Simulation summary

Within HSE06, rhombohedral Co-Pt-Ni compound CoPtNi<sub>3</sub> (R3m) is found to have a mean density of states in a window of roughly ±0.2 eV centred on E<sub>F</sub> of 0.327 states/eV per atom, a spin polarization near the Fermi level of -34.32 % and a largest atomic spin magnetic moment of 2.012 μB.
KZrTe2 (R3m) was studied in PBEsol, where its mean density of states in a window of roughly ±0.2 eV centred on E<sub>F</sub> equals 0.528 states/eV per atom and its Fermi velocity averaged over the Fermi surface equals 4.186 10⁵ m/s.
Within r2SCAN, TaAu (P4/mmm) is found to have a mean density of states in a window of roughly ±0.2 eV centred on E<sub>F</sub> of 0.609 states/eV per atom and a Fermi velocity averaged over the Fermi surface of 6.723 10⁵ m/s.
A (010)-oriented surface of monoclinic Cr-Ir-Ni compound CrIrNi (P2<sub>1</sub>/m) (8.3 Å thick layer) was studied in r2SCAN, where its mean density of states in a window of roughly ±0.2 eV centred on E<sub>F</sub> equals 0.951 states/eV per atom.
Within r2SCAN+rVV10, a (110)-oriented surface of tetragonal Ti-Co-Cu compound Ti<sub>2</sub>CoCu (P4mm) (4.3 Å thick layer) is found to have a mean density of states in a window of roughly ±0.2 eV centred on E<sub>F</sub> of 0.924 states/eV per atom and a largest atomic spin magnetic moment of 1.312 μB.
Within r2SCAN, a (10-10)-oriented surface of hexagonal Ti-Co-Al compound TiCoAl (P-62m) (13.9 Å thick layer) (remark: doubtful: the cells may differ in a second way, such as a distortion that only some of them made, so their differences needn't come from the stated change) is found to have a mean density of states in a window of roughly ±0.2 eV centred on E<sub>F</sub> of 0.381 states/eV per atom, a spin polarization near the Fermi level of 42.82 % and a largest atomic spin magnetic moment of 1.505 μB.
Within r2SCAN, a (100)-oriented surface of tetragonal Sr-Cu-In compound SrCuIn<sub>3</sub> (I4mm) (9.0 Å thick layer) (remark: doubtful) is found to have a mean density of states in a window of roughly ±0.2 eV centred on E<sub>F</sub> of 0.485 states/eV per atom.
The (100) surface of Ni3Si (I4/mmm) (5.2 Å film) was studied in TASK, where its mean density of states in a window of roughly ±0.2 eV centred on E<sub>F</sub> equals 1.131 states/eV per atom.
Within PBEsol, a (010)-oriented surface of orthorhombic TaMoSi (tantalum molybdenum silicide) (Ima2) (6.0 Å thick layer) is found to have a mean density of states in a window of roughly ±0.2 eV centred on E<sub>F</sub> of 0.801 states/eV per atom.
Within TM, a (11-20)-oriented surface of hexagonal IrB<sub>3</sub> (iridium boride) (P6<sub>3</sub>/mmc) (5.8 Å thick layer) (remark: doubtful) is found to have a mean density of states in a window of roughly ±0.2 eV centred on E<sub>F</sub> of 0.342 states/eV per atom.
Within HSE06, a (11-20)-oriented surface of rhombohedral IrO<sub>3</sub> (iridium trioxide) (R-3c) (12.0 Å thick layer) is found to have a mean density of states in a window of roughly ±0.2 eV centred on E<sub>F</sub> of 0.334 states/eV per atom.
Within r2SCAN+SOC, a (100)-oriented surface of monoclinic BaAg<sub>3</sub>Sb<sub>2</sub> (barium silver antimonide) (C2/m) (7.9 Å thick layer) is found to have a mean density of states in a window of roughly ±0.2 eV centred on E<sub>F</sub> of 0.195 states/eV per atom.
LaRhP (P63/mmc) was studied in MS1, where its mean density of states in a window of roughly ±0.2 eV centred on E<sub>F</sub> equals 0.841 states/eV per atom.
Within LDA, tetragonal Zr-Ir compound Zr<sub>2</sub>Ir (I4/mcm) is found to have a mean density of states in a window of roughly ±0.2 eV centred on E<sub>F</sub> of 1.103 states/eV per atom.
Within PBEsol, a (110)-oriented surface of tetragonal Mg-Sc-Al compound MgSc<sub>4</sub>Al<sub>5</sub> (P4/mmm) (6.7 Å thick layer) is found to have a mean density of states in a window of roughly ±0.2 eV centred on E<sub>F</sub> of 0.807 states/eV per atom.
Within LDA, a (110)-oriented surface of tetragonal Nb<sub>4</sub>N<sub>5</sub> (niobium nitride) (I4/m) (14.5 Å thick layer) is found to have a mean density of states in a window of roughly ±0.2 eV centred on E<sub>F</sub> of 0.205 states/eV per atom.
A (11-20)-oriented surface of rhombohedral Co-Ni-Cu compound Co<sub>3</sub>NiCu<sub>3</sub> (R3m) (4.9 Å thick layer) was studied in r2SCAN, where its mean density of states in a window of roughly ±0.2 eV centred on E<sub>F</sub> equals 0.642 states/eV per atom and its largest atomic spin magnetic moment equals 2.123 μB.
A (100)-oriented surface of tetragonal Sr-Mg-In compound SrMgIn<sub>3</sub> (I-4m2) (7.0 Å thick layer) was studied in WC (remark: doubtful), where its mean density of states in a window of roughly ±0.2 eV centred on E<sub>F</sub> equals 0.649 states/eV per atom.
Within r2SCAN, the (100) surface of TaW5 (C2/m) (14.3 Å film) (remark: doubtful) is found to have a mean density of states in a window of roughly ±0.2 eV centred on E<sub>F</sub> of 0.614 states/eV per atom.
Within r2SCAN, a (100)-oriented surface of orthorhombic Ca<sub>2</sub>CuO<sub>3</sub> (dicalcium cuprate) (Immm) (6.5 Å thick layer) is found to have a mean density of states in a window of roughly ±0.2 eV centred on E<sub>F</sub> of 0.248 states/eV per atom.
tetragonal BaAu<sub>3</sub>Si (barium gold silicide) (I4mm) was studied in PBEsol, where its mean density of states in a window of roughly ±0.2 eV centred on E<sub>F</sub> equals 0.400 states/eV per atom.
Within r2SCAN, trigonal Ag-Cu-Al compound AgCuAl<sub>4</sub> (P3m1) (remark: doubtful) is found to have a mean density of states in a window of roughly ±0.2 eV centred on E<sub>F</sub> of 0.334 states/eV per atom.
Within HSE06, a (100)-oriented surface of tetragonal Ni-Cu-Al compound Ni<sub>4</sub>Cu<sub>3</sub>Al (I4/mmm) (9.0 Å thick layer) is found to have a mean density of states in a window of roughly ±0.2 eV centred on E<sub>F</sub> of 0.343 states/eV per atom.
rhombohedral GeSbTe<sub>3</sub> (R3m) was studied in LDA, where its mean density of states in a window of roughly ±0.2 eV centred on E<sub>F</sub> equals 0.525 states/eV per atom.
Within PBEsol, a (100)-oriented surface of tetragonal Sc<sub>2</sub>HfGe<sub>2</sub> (scandium hafnium germanide) (P4/mbm) (3.6 Å thick layer) is found to have a mean density of states in a window of roughly ±0.2 eV centred on E<sub>F</sub> of 1.445 states/eV per atom.
Within HISS, the (10-10) surface of SnGe3 (R-3) (9.0 Å film) (remark: doubtful) is found to have a mean density of states in a window of roughly ±0.2 eV centred on E<sub>F</sub> of 0.218 states/eV per atom.
Within LDA, a (001)-oriented surface of tetragonal Ir-Rh compound IrRh<sub>8</sub> (I4/mmm) (5.7 Å thick layer) is found to have a mean density of states in a window of roughly ±0.2 eV centred on E<sub>F</sub> of 1.532 states/eV per atom.
tetragonal Nb-V-Pt compound NbV<sub>4</sub>Pt<sub>5</sub> (P4/mmm) was studied in HSE06, where its mean density of states in a window of roughly ±0.2 eV centred on E<sub>F</sub> equals 0.452 states/eV per atom.
The (10-10) surface of Zr6CuTe2 (P-62m) (13.1 Å film) was studied in HSE06, where its mean density of states in a window of roughly ±0.2 eV centred on E<sub>F</sub> equals 0.873 states/eV per atom.
Within r2SCAN+rVV10, a (110)-oriented surface of tetragonal Zr<sub>4</sub>VN<sub>4</sub> (zirconium vanadium nitride) (I4/m) (9.8 Å thick layer) is found to have a mean density of states in a window of roughly ±0.2 eV centred on E<sub>F</sub> of 0.410 states/eV per atom.
A (11-20) thin film of Mg<sub>4</sub>Pt<sub>2</sub>GaGe (magnesium platinum gallium germanide) (thickness t ≈ 11 Å (ordered-cell indices), Ag substitution at the outermost Mg sites) was studied in HSE06 (remark: doubtful), where its mean density of states in a window of roughly ±0.2 eV centred on E<sub>F</sub> equals 0.398 states/eV per atom.
Within HSE06, a (110)-oriented surface of orthorhombic Mg-Pd-Au compound Mg<sub>3</sub>PdAu (Cmcm) (9.0 Å thick layer) (remark: doubtful) is found to have a mean density of states in a window of roughly ±0.2 eV centred on E<sub>F</sub> of 0.275 states/eV per atom.